According to r2SCAN+rVV10, CaHgAl2Br8 (R-3) has a magnitude of the Hg quadrupole coupling constant of 17.8 MHz and a highest nuclear quadrupole resonance frequency of mercury of 8.89 MHz.
At the r2SCAN with HSE06 band edges level, niobium replacing hafnium (Nb_Hf) in triclinic ordered Hf₀.₇₅Zr₀.₂₅O₂ (P-1) (site 2i at 0.22 0.21 0.98, in the growth that favours it most) (remark: further charges may be stable) shows a formation energy E_f of the defect with charge +1 for a Fermi level at the top of the valence band of -3.42 eV, a formation energy E_f of the defect with charge 0 for a Fermi level at the top of the valence band of 0.46 eV and a formation energy E_f of the defect with charge -1 for a Fermi level at the top of the valence band of 4.86 eV.